Calculated properties

## MgAuIn in F-43m, pair: In Mg
a learned potential, in random cells that it relaxed and DFT didn't results
chemical ordering energy from an ML potential on its own optimized structures, without DFT reoptimization: 37 meV atom⁻¹

## InCoLi2O4 in No. 12, pair: In Li
a learned potential, in random cells that it relaxed and DFT didn't results
chemical ordering energy from an ML potential on its own optimized structures, without DFT reoptimization: 78 meV atom⁻¹